SrTaH$_7$ (space group No. 11) (6 GPa) was studied in LMBJ, where its computed band gap equals 2.80 eV.
VCu$_2$ (space group No. 71) was studied in DFT-r2SCAN, where its bulk modulus equals 184 GPa.
Within PBEsol+DMFT, ScNiCuAl (space group P-3m1) is found to have a largest lasting moment of a d shell in the paramagnet of 0.034 μB, a largest instantaneous moment of a d shell of 0.986 μB and a mass enhancement of the quasiparticles of 1.065.
Sr$_2$CuF$_6$ (space group No. 64) (+1% uniaxial deformation along [100]) was studied in DFT-r2SCAN, where its longest distance from Cu to its first shell of neighbours equals 1.896 Å and its mean transverse strain equals -0.343 %.
PtSSe (space group No. 24) was studied in DFT-r2SCAN, where its volume equals 21.1 Å³ per atom.
cubic Ba2IrNbO6 (space group Fm-3m, No. 225) was studied in BLYP (remark: without LO-TO splitting), where its highest zone-center phonon equals 702 cm⁻¹.
Within DFT-HSE06, bismuth selenide (Bi$_2$Se$_3$) (space group No. 159) is found to have a computed smallest direct gap of 1.311 eV. Experimentally, Bi2Se3 (tetradymite, R-3m) has a band gap of 0.27 eV (298 K).
tetragonal bismuth ferrite (+3% uniaxial deformation along [100]) was studied in rev-vdW-DF2, where its computed band gap equals 0.47 eV.
Within r2SCAN+rVV10, Sr2NiSeO6 (space group I4/m) (on the lattice of Sr2NiTeO6) is found to have a magnetic moment of 0.20 μB per atom.
Within SG4, Ca$_2$AlGaSn$_2$H$_2$ (space group No. 156) (remark: doubtful: the gap is so narrow that the bands may be inverted) is found to have a hole mass (harmonic mean over directions) of 0.120 m_e.
Sr$_2$TaNO$_3$ (space group No. 71) was studied in DFT-HSE06, where its computed smallest direct gap equals 1.791 eV and its hole mass (harmonic mean over directions) equals 0.367 m_e.
PuGa$_3$ (space group No. 221) was studied in DFT-PBEsol, where its density of states within about 0.4 eV of the Fermi level equals 1.083 states/eV per atom, its shear modulus (Hill average) equals 60.79 GPa, its Young's modulus (Hill average) equals 148.1 GPa, its highest zone-centre vibration of the computed cell equals 191.4 cm⁻¹, its largest spin moment on one atom equals 4.841 μB and its Poisson's ratio (Hill average) equals 0.218.
Within OFR2, SrNi2Ga2 (space group P4/nmm) (remark: doubtful: it includes the strain energy of another functional's geometry) is found to have a formation energy of -0.40 eV per atom.
Within SevenNet-l3i5 (machine-learned potential), MgHgO$_2$ (space group No. 59) is found to have a formation energy of -1.35 eV per atom.
Within DFT-PBEsol, icosahedral boron arsenide (B$_6$As) is found to have a formation energy of -0.17 eV per atom.
MoMn$_3$Se$_4$ (space group No. 215) was studied in DFT-r2SCAN (remark: doubtful), where its density of states within about 0.2 eV of the Fermi level equals 0.611 states/eV per atom, its spin polarisation near the Fermi level equals -100 % and its largest spin moment on one atom equals 4.074 μB.
Within DFT-PBEsol, CsRbNa2SeS (space group Pm) (remark: doubtful: it relaxed to a cell whose proportions differ from the given one's by over 8%) is found to have a volume of 29.9 Å³ per atom.
Within DFT-HSE06, CsPCl$_6$ (space group No. 216) is found to have a formation energy of -1.02 eV per atom.
Within DFT-PBEsol, Fe3Co4Ni5 (space group Pmm2) is found to have a magnetic moment of 1.44 μB per atom.
Within DFT-r2SCAN, TiNbF$_6$ (space group No. 225) (remark: doubtful: a missing or small moment may come from starting with too little spin, or none) is found to have a largest spin moment on one atom of 1.141 μB.
Ni$_3$Ag$_6$In$_2$ (space group No. 12) was studied in DFT-PBEsol, where its bulk modulus equals 132 GPa.
Within DFT-HSE06, SrCaCu4O4 (space group I-4m2) is found to have an electron effective mass of 0.36 electron masses.
Ag$_4$Cu$_5$Al$_3$ (space group No. 156) was studied in DFT (LDA) (remark: doubtful: it includes the strain energy of another functional's geometry), where its formation energy equals -0.06 eV per atom.
Pb2Sn2STe3 (space group P4/mmm) was studied in DFT (LDA), where its computed band gap equals 0.00 eV.
Within LAK, Mg$_6$SnO$_8$ (space group No. 225) (under biaxial strain of +1.5% in the (001) plane) is found to have an electron effective mass of 0.35 electron masses.
Cu2HgSnTe4 (space group C2) was studied in DFT-r2SCAN, where its density equals 6.560 g/cm³ and its mean distance to the nearest neighbour equals 2.635 Å. Measurements on Cu2HgSnTe4 (tetragonal, I-42m) find a density of 6.66 g/cm³ (directly measured density).
Within HSE06+D3, indium monoselenide (InSe) (space group No. 12) (under biaxial strain of -0.5% in the (100) plane) (remark: doubtful) is found to have a hole mass (harmonic mean over directions) of 0.406 m_e. Experimentally, unstrained InSe (γ, R3m) has a hole mass of 0.73 m_e (in the basal plane, photoluminescence).
Within DFT-PBEsol, Cs$_2$ZnGeSe$_4$ (space group No. 125) is found to have a formation energy of -0.78 eV per atom.
Within DFT-HSE06, Ba$_2$SnTe$_3$ (space group No. 15) (under biaxial strain of -0.75% in the (001) plane) is found to have a computed band gap of 2.22 eV.
Within DFT-HSE06, yttrium pentaphosphide (YP$_5$) (space group No. 11) (+2% uniaxial deformation along [100]) is found to have a longest distance from P to its first shell of neighbours of 2.199 Å and a mean transverse strain of -0.325 %.
InAl3N3Sb (space group Cm) was studied in DFT-HSE06, where its density of states within about 0.2 eV of the Fermi level equals 0.105 states/eV per atom.
YPtSiGe (space group No. 12) was studied in DFT-PBEsol, where its volume equals 18.5 Å³ per atom.